First-principles data

## monoclinic CdAgSbS4 [C2], chemically ordered, C2
DFT-HSE06 results
calculated band gap: 1.31 eV

## LiAlO2 [I-42d], I-4 order
vdW-DF-C09 results
calculated band gap: 5.14 eV

## CrBr2 [C2/m]
evGW0@r²SCAN results
calculated band gap: 3.80 eV

## tetragonal IrFe8 intermetallic [I4/mmm]
AM05 results
calculated band gap: 0.00 eV

## hexagonal BaSe (barium selenide) [P6_3/mmc]
r²SCANh results
calculated band gap: 2.58 eV
experiment: BaSe (phase not stated): band gap = 3.42 eV (2 K, indirect, X-Γ)

## TiRhCoZn [F-43m]
DFT-PBEsol results
calculated band gap: 0.00 eV

## CaPdP [Pmc21]
DFT-r2SCAN results
calculated band gap: 0.00 eV

## BaAgPTe4 [I-4]
DFT-PBEsol results
remark: doubtful: it relaxed to a cell whose proportions differ from the given one's by over 8%
calculated band gap: 0.14 eV